NiPdTe in No. 62 by DFT (r2SCAN) -> mean Bader effective charge Q_B of Ni 0.07 e, mean Bader effective charge Q_B of Pd -0.16 e, mean Bader effective charge Q_B of Te 0.09 e